1. amorphous InGaZnO4 with a low mass density of 4.75 g cm⁻³, H atom (of a hydroxyl; nearest O at 0.996 and 1.74 Å; its O has Zn at 2.12 Å (which has 4 O), Zn at 2.13 Å (4 O), In at 2.21 Å (6 O)) at interstitial H (charge +1; as a hydroxyl; nearest metals Zn at 2.5 Å, In at 2.6 Å, Zn at 2.6 Å, In at 2.8 Å and In at 3.0 Å): r2SCAN (remark: such values missed their lab check, which had only other elements; a learned potential made the glass) electric quadrupole coupling constant C_Q of the ²H nucleus 0.204 MHz, electric-field-gradient (EFG) asymmetry η 0.06